Computed values

NaZnSiO3(OH) (space group P212121) | DFT-r2SCAN | computed band gap: 4.10 eV